Calculated properties

HSE06 gives orthorhombic IrPS in Pmn2$_{1}$, orthorhombic a calculated E$_{g}$ of 1.95 eV. r2SCAN+rVV10 predicts that cubic PaScRa$_{2}$O$_{6}$ in Fm$\bar{3}$m, cubic has a total magnetic moment per atom of 0.00 μB per atom. r2SCAN gives Heusler AlPt$_{2}$Sc a planar-surface α$_{s}$ of 31 %, a −ε$_{1}$/ε$_{2}$ at 633 nm of 2.06, a 633 nm reflectivity of 77 %, a visible light transmittance of a film 10 nm thick of 60 %, a difference in %R between polarizations (λ = 633 nm) of 0 points and an E$_{p}$,mid/E$_{p}$,max of the three principal plasma energies of 1. r2SCAN gives hexagonal In$_{3}$Li in P6$_{3}$/mmc, hexagonal a hyperbolic bandwidth of 0.00 eV, a CIELAB chroma C*$_{ab}$ of 1, a lightness L* of 94, an a* value of 1, a CIELAB b* of 1 and a lowest principal plasma energy of 7.59 eV. r2SCAN gives wollastonite (CaSiO$_{3}$) in P$\bar{1}$, triclinic a static dielectric constant κ of 7.0. In experiments on it, the static permittivity is 6.6 (wollastonite, ceramic, at 1 MHz). r2SCAN+rVV10 gives monoclinic NbO$_{3}$CN in P2$_{1}$/m, monoclinic (remark: without LO-TO splitting) a highest optical phonon frequency at Γ of 2348 1/cm. r2SCAN gives monoclinic ZnSr$_{2}$TeO$_{6}$ in C2/m, monoclinic an electronic contribution to the dielectric constant from r2SCAN of 3.92. PBEsol predicts that HfBeSi in P63/mmc has a total magnetic moment per atom of 0.00 μB per atom. r2SCAN gives triclinic ordered Sr$_{1.75}$Ca$_{0.25}$SiS$_{4}$ in P1, triclinic a high-frequency dielectric constant ε$_{∞}$ of 4.36, a lowest optical phonon frequency at Γ of 41 1/cm, a maximum phonon frequency ω$_{max}$ at Γ (with NAC) of 576 1/cm and an average polar-mode frequency ⟨ω⟩ of 73 1/cm. PBEsol gives Na4HgTlSb in R3m an ω$_{log}$ of 4.4 meV, an intrinsic London penetration depth of 86 nm, a coherence length ξ of the defect-free superconductor of 529 nm and an electron–phonon coupling constant times mean square phonon energy of 33 meV². phonons alone in r2SCAN, at 300 K gives rhombohedral ScYSb$_{2}$ in R$\bar{3}$m, rhombohedral an electron λ$_{mfp}$ (300 K, r2SCAN) of 31.9 nm. r2SCAN predicts that orthorhombic GeP$_{2}$ in Cmc2$_{1}$, orthorhombic has a density of 3.15 g/cm³ and an atomization energy per atom of 3.56 eV per atom. r2SCAN predicts that Ca2PBr in R-3m has a calculated Kane energy parameter of the lowest vertical band-to-band transition of 1.02 eV and a calculated absorption onset offset E$_{onset}$ − E$_{g}$ of 0.29 eV. r2SCAN+rVV10 gives rhombohedral ordered ZrNI$_{0.5}$Cl$_{0.5}$ in R3m, rhombohedral a volume of 19.2 Å^3/atom. r2SCAN+D3 predicts that trigonal AlBaSiH in P$\bar{3}$m1, trigonal has a volume of 21.1 Å^3/atom. r2SCAN predicts that orthorhombic Zn$_{2}$SrGe$_{2}$O$_{7}$ in Cmcm, orthorhombic has a volume of 14.4 Å^3/atom.